orthorhombic AgZn₃Ga in Cmcm, #63 was studied in r2SCAN, where its spectral extent of optical hyperbolicity equals 0.00 eV and its avg. Im ε_inter for λ from 800 to 2500 nm equals 48. Within r2SCAN, orthorhombic LaAg₂Al₁₀ in Fmmm, #69 is found to have a spectral extent of optical hyperbolicity of 0.00 eV and an avg. Im ε_inter for λ from 800 to 2500 nm of 82. Within r2SCAN, tetragonal La₄AuAl₃ in P4/mmm, #123 is found to have a spectral extent of optical hyperbolicity of 0.00 eV and an avg. Im ε_inter for λ from 800 to 2500 nm of 36. Within r2SCAN, tetragonal La₂Ni₃AuSn₄ in P4̄m2, #115 is found to have a spectral extent of optical hyperbolicity of 0.00 eV and an avg. Im ε_inter for λ from 800 to 2500 nm of 26. Within r2SCAN, HoPdAl in Pnma is found to have a spectral extent of optical hyperbolicity of 0.00 eV and an avg. Im ε_inter for λ from 800 to 2500 nm of 36. Within r2SCAN, tetragonal Sr₂CaLaIr in P4/mmm, #123 is found to have a spectral extent of optical hyperbolicity of 0.00 eV and an avg. Im ε_inter for λ from 800 to 2500 nm of 26. Within r2SCAN, Fe2Ni2Ga in R-3m is found to have a spectral extent of optical hyperbolicity of 0.00 eV and an avg. Im ε_inter for λ from 800 to 2500 nm of 22. Mg2Pd3P2 in C2/m was studied in r2SCAN, where its spectral extent of optical hyperbolicity equals 0.00 eV and its avg. Im ε_inter for λ from 800 to 2500 nm equals 29. Within r2SCAN, orthorhombic ScZn₂Al in Ama2, #40 is found to have a spectral extent of optical hyperbolicity of 0.00 eV and an avg. Im ε_inter for λ from 800 to 2500 nm of 40. rhombohedral Mg₃Ag₄In in R3̄m, #166 was studied in r2SCAN, where its spectral extent of optical hyperbolicity equals 0.00 eV and its avg. Im ε_inter for λ from 800 to 2500 nm equals 14. monoclinic La₆As₂P₃Te in C2/m, #12 was studied in r2SCAN+rVV10, where its spectral extent of optical hyperbolicity equals 0.00 eV and its avg. Im ε_inter for λ from 800 to 2500 nm equals 1.1. Within r2SCAN+rVV10, tetragonal Ba₂NiBi₅ in I4mm, #107 is found to have a spectral extent of optical hyperbolicity of 0.00 eV and an avg. Im ε_inter for λ from 800 to 2500 nm of 40.